* TiTa3Si2 (F222): DFT (r2SCAN) mean energy for a set of vacant lattice sites 2.79 eV
* ScVRu2 (Fm-3m): DFT (r2SCAN) mean energy for a set of vacant lattice sites 2.12 eV
* CsCl-type cobalt monosilicide: DFT (r2SCAN) mean energy for a set of vacant lattice sites -0.61 eV
* Heusler Co2VGa: DFT (r2SCAN) mean energy for a set of vacant lattice sites 1.71 eV
* TaOsIr2 (P4/mmm): DFT (r2SCAN) mean energy for a set of vacant lattice sites 3.37 eV
* Ti2Al5Ge (Cmmm): DFT-PBEsol mean energy for a set of vacant lattice sites 1.70 eV
* LuMgCu (P-62m): DFT (r2SCAN) mean energy for a set of vacant lattice sites 1.23 eV
* Sc2InGa2 (P4/mbm): DFT (r2SCAN) mean energy for a set of vacant lattice sites 1.43 eV